Computed values

Calculations on an O atom (bonded to 1 In, 1 Ga and 2 Zn at 1.87 to 2.30 Å) in amorphous InGaZnO₄ cooled from the melt at 270 K/ps (defect-free, quenched sample 5) with r2SCAN meta-GGA (remark: such values missed their lab check; a learned potential made the glass) yield a ¹⁷O NMR quadrupolar coupling parameter C_Q of -2.26 MHz and a η (EFG) of 0.39.